formula, space group, theory, result, experiment
W2TcAsSe5, Cm, optB86b-vdW, density 8.51 g/cm³, -
Ag2Te, Pnma, r²SCAN, density 7.78 g/cm³; energy above competing phases 32 meV/atom; cohesive energy 2.74 eV/atom, "Ag2Te (P21/c): density 8.318 g/cm³ (artificial material, specific gravity), cohesive energy 2.82 eV per atom (heats of formation)"
NaSc(CN2)2, P2/m, r²SCAN+rVV10, density 2.48 g/cm³; energy above competing phases -38 meV/atom; cohesive energy 5.84 eV/atom, -
MgGa2Ge2O8, P21/c, r²SCAN, density 5.08 g/cm³; cohesive energy 4.98 eV/atom, -
MgBeF4, I41/a, r²SCAN, density 3.36 g/cm³; cohesive energy 5.09 eV/atom, -
SnPO3F, Cc, GGA-PBEsol, density 3.53 g/cm³, -
Ca2SbN3, C2/m, r²SCAN, density 5.05 g/cm³; energy above competing phases 74 meV/atom; cohesive energy 4.17 eV/atom, -
HfTiMo, Imma, r²SCAN, density 9.85 g/cm³; cohesive energy 5.62 eV/atom; states at Fermi level 1.326 per eV per atom, -
YBiO2Te, I4mm, r²SCAN, density 7.71 g/cm³; energy above competing phases 145 meV/atom; cohesive energy 4.97 eV/atom, -
Ni3P-type Ta3Ge, -, r²SCAN+rVV10, density 14.91 g/cm³; energy above competing phases 19 meV/atom; cohesive energy 7.59 eV/atom; states at Fermi level 0.61 per eV per atom, "density 14.83 g/cm³ (Fe3P type, X-ray density, X-ray powder diffraction)"
hexagonal LaCl3, -, r²SCAN+rVV10, density 3.87 g/cm³; energy above competing phases -456 meV/atom; cohesive energy 4.91 eV/atom, "density 3.848 g/cm³ (hexagonal, 298 K, X-ray density), cohesive energy 4.84 eV per atom (heats of formation)"
ThBeGa2Si, I4mm, r²SCAN, density 7.77 g/cm³; energy above competing phases 116 meV/atom; cohesive energy 4.35 eV/atom; states at Fermi level 0.58 per eV per atom, -
CdCrSe2, I212121, r²SCAN, density 5.35 g/cm³; energy above competing phases 135 meV/atom; cohesive energy 3.01 eV/atom, -
Tl2Ta3S6, R32, r²SCAN+rVV10, density 8.08 g/cm³; energy above competing phases -13 meV/atom; cohesive energy 5.50 eV/atom; states at Fermi level 0.24 per eV per atom, -
LiGe2SbTe4, Cmmm, r²SCAN+rVV10, density 6.03 g/cm³; energy above competing phases 32 meV/atom; cohesive energy 3.08 eV/atom, -
CuMgF5, C2/c, r²SCAN, density 3.50 g/cm³; energy above competing phases 107 meV/atom; cohesive energy 3.91 eV/atom, -